First-principles data

ScN (scandium nitride) (space group P6₃/mmc) was studied in PBEsol, where its heat of formation equals -1.97 eV/atom. In the lab, ScN (Fm-3m) shows a formation enthalpy of -68 kcal/mol (298 K).

the copper tin oxide CuSnO₂ (space group P4mm) was studied in r2SCAN (remark: doubtful: it includes the strain energy of another functional's geometry), where its heat of formation equals -0.95 eV/atom.

the strontium hafnium tin oxide Sr₂HfSnO₆ (space group Fm3̄m) (pressure: 3 GPa) was studied in LDA, where its volume equals 13.0 Å^3/atom.

As₂GeSTe₃ (space group R3m) was studied in rev-vdW-DF2, where its heat of formation equals -0.07 eV/atom.

Within PBEsol, WTaGe2Si2 (space group P4mm) is found to have a volume of 14.6 Å^3/atom.

Within PET-OMat-S (machine-learned potential), Al₂As₅Ga₄P (space group Cm) (-1.5% (100) biaxial strain) is found to have a volume of 22.7 Å^3/atom.

Within PBEsol, Pb3Zr2HfO9 (space group Pm) is found to have a theoretical minimum direct band gap of 2.808 eV.

the hafnium zirconium oxide HfZr₃O₈ (space group Pmm2) (biaxially strained by +2.4% in the (100) plane, cell otherwise fixed) was studied in PET-OMat-S (machine-learned potential), where its strain-induced change in total energy equals 13.52 meV per atom and its direction-averaged in-plane stress σ_ip (positive for tension) equals 7.176 GPa.